ZrWS4 (P-6m2), vanadium at the Zr position, 1 in 4 by LDA -> electronic density of states near the Fermi level (within about 0.4 eV) 0.283 states/eV per atom, spin polarization around the Fermi energy 19.89 %, net spin magnetic moment per cell 1.017 μ_B, maximum local spin moment 0.684 μ_B
TiMoCo (Ima2) by PBEsol -> electronic density of states near the Fermi level (within about 0.4 eV) 1.071 states/eV per atom
TiNb2MoSi8 (C222), neutral Si vacancy (next to 1 Mo, 3 Nb, 9 Si and 1 Ti), 24-atom cell by PBE -> electronic density of states near the Fermi level (within about 0.4 eV) 0.388 states/eV per atom
PdAu2Cu5 (P4/mmm) by PBE -> electronic density of states near the Fermi level (within about 0.4 eV) 0.292 states/eV per atom, G_VRH 47.56 GPa, Young's modulus E in the Hill approximation 128.6 GPa, stiffness matrix element C11 192.0 GPa, stiffness matrix element C12 117.5 GPa, stiffness matrix element C13 129.2 GPa